Computed values

orthorhombic Cs2PtS2 (Immm, #71) was studied in r²SCAN+rVV10, where its ρ equals 6.14 g/cm³, its energy relative to the most stable decomposition products equals -88 meV/atom and its cohesion energy equals 3.89 eV/atom.
The (31-40) surface of CsSn6Te8 (P-3) was studied in r²SCAN+rVV10, where its surface energy γ equals 0.34 J/m^2.
dolomite-type SrSn(BO3)2 was studied in HSE06 hybrid DFT, where its formation energy from the elements equals -2.50 eV/atom.
Within r2SCAN meta-GGA, La3ZnO (Imma) is found to have a ρ(300 K) for 8 nm × 8 nm wire (r2SCAN, SOC-corrected where applicable) of 108.6 μΩ cm, a Drude momentum relaxation time of electrons at 300 K in r2SCAN, with any spin-orbit coupling correction included of 6.0 fs, a ρph(77 K) from Ziman's formula (r2SCAN, with any SOC correction) of 19.63 μΩ cm, an unscreened plasma frequency (r2SCAN, spin-orbit corrected where applicable) of 2.97 eV, a temperature coefficient of the phonon-limited resistivity at 300 K (r2SCAN, with any spin-orbit correction) of 0.348 % per K and a ratio of the largest to the smallest principal resistivity of 1.13.